| compound | symmetry | theory | calculated maximum gap around the Fermi energy [eV] | calculated E_LUMO − E_HOMO [eV] | largest atomic spin magnetic moment [μB] |
|---|---|---|---|---|---|
| Ca2VO3 | Immm | hybrid DFT (HSE06) | 3.577 | 3.577 | 2.409 |